Calculated properties

- Rh6BSb2 in C2/m: r2SCAN mean Bader basin volume (Rh) 15.4 Å³, mean Bader basin volume (B) 5.7 Å³, mean Bader basin volume (Sb) 16.4 Å³